{"formula": "V_O with added F near the a-SiO2/a-InGaZnO4 interface", "case": "depth in a-SiO2 = 0.1 Å, relative to interface 2", "xc": "HSE", "remark": "one site in one model; this method missed its lab check", "isotropic 115In hyperfine splitting constant of the atom bearing the most spin density, in the 0 charge state [MHz]": 5763.3}